Calculated properties

formula  method  remark  Mo-Cl distance in the transition state (breaking bond) [Å]  Cl-B distance in the transition state (forming bond) [Å]  magnitude of the transition state's imaginary frequency (rigid slab) [cm-1]  net Bader charge on the adsorbate in the transition state [e]  zero-point correction to the forward barrier [eV]
surface reaction MoO₂Cl₂(ads) + B(ads) → MoO₂Cl(ads) + BCl(ads) on Mo(111)  rev-vdW-DF2  the barrier may be too low, as DFT didn't follow the whole path  3.56  2.10  75  -2.61  -0.02